Computed values

compound	case	method	¹⁷O NQCC [MHz]	Voronoi atomic spin population ρ [electrons]
baddeleyite-type hafnium dioxide	Si_Hf, charge +1, spin 1/2, about C1 symmetry, nucleus: O with 1 Si at 1.79 Å and 2 Hf at 2.39 to 2.51 Å, 2.19 Å from the atom with the most spin	r2SCAN on HSE06 geometries	6.97	0.431